Simulation summary

compound  system  method  remark  result
ordinary Si–Si bond with additional N in the vicinity of the interface of SiO2 with (001) silicon (model 3)  1.6 angstroms inside the silicon from interface 1  HISS  one site in one model; the defect moves or rebonds away from this site; not checked against measurements  N binding energy at fixed charge state q = +1 (free-atom reference, positive = bound) 8.04 eV; nitrogen binding energy referenced to the free atom for a Fermi level at the silicon valence band edge (positive when bound) 7.16 eV; dissociation energy to release a free N atom with the Fermi level at midgap of Si (positive if bound) 6.46 eV
(V_O + N) complex near the interface of an amorphous Al2O3 layer on SnO(001)  distance from interface 1 into the SnO: 2.7 Å  r2SCAN+rVV10  one site in one model; includes a wider rearrangement of the stack; a lower state of another sort isn't counted; not checked against measurements  N BE w.r.t. isolated atom (Fermi level at SnO VB maximum, positive = bound) 4.36 eV; N removal energy referenced to the free atom at EF = (Ec + Ev)/2 of SnO (positive if bound) 4.36 eV; binding energy relative to an isolated N atom with the Fermi level at the conduction band minimum of SnO (positive = bound) 4.36 eV